{"compound": "Al2 As2 Ga2 O9", "space_group": "Pbam, #55", "system": "point defect H_{i}, in the growth environment that most promotes this defect", "method": "r2SCAN with HSE06 band edges", "E_form (EF at midgap) [eV]": 0.74}
{"compound": "B2 C2 Ca1", "space_group": "I4/mcm, #140", "system": "point defect V_{C}, in the growth environment that most promotes this defect", "method": "r2SCAN with HSE06 band edges", "remark": "further charges may be stable", "E_form (EF at midgap) [eV]": 1.62}
{"compound": "zinc dioxide", "space_group": "Pa-3, #205", "system": "point defect N_{O}, μi fixed by the host's decomposition phases", "method": "r2SCAN with HSE06 band edges", "E_form (EF at midgap) [eV]": 3.21}
{"compound": "Ag3AuSeS", "space_group": "I213", "system": "Se vacancy, in the growth that favours it most", "method": "r2SCAN with HSE06 band edges", "E_form (EF at midgap) [eV]": 0.94}